DFT results

[DD-PBE0 on HSE06 geometries] ordered Hf₀.₅Zr₀.₅O₂ (Pc), Ta_Hf-N_O pair, polar orthorhombic phase, Hf and Zr in alternate (001) planes, charge +1, spin 1/2, on the O site with 2 Hf and 1 Zr at a mean 2.11 Å, about C1 symmetry, nucleus: Zr with 6 O at 2.03 to 2.26 Å and 1 N at 2.28 Å, 2.28 Å from the atom with the most spin (remark: hardly checked against measurements for such a metal; this charge is never the stable one; the isotropic part is numerically unsure by about 3 MHz; the isotropic part lacks core polarization): isotropic ⁹¹Zr hyperfine coupling a = 8.66 MHz
[r2SCAN on HSE06 geometries] monoclinic ZrO2 (P21/c), Si on Zr's site next to Sr on Zr's site, charge -1, spin 1/2, about C1 symmetry, nucleus: Zr with 7 O at 2.07 to 2.28 Å, 2.17 Å from the atom with the most spin (remark: this charge is never the stable one; the isotropic part is numerically unsure by about 3 MHz; the isotropic part lacks core polarization; in a test radical the isotropic part was over 25% off the all-electron value): isotropic ⁹¹Zr hyperfine coupling a = 6.40 MHz